DFT results

NaLuS2 (R-3m) / HSE06@PBE / computed min. direct gap: 4.405 eV